Computed values

indium niobate (InNbO4) (I4_1/a) by HSE06 hybrid DFT → calculated VBM–CBM gap 3.82 eV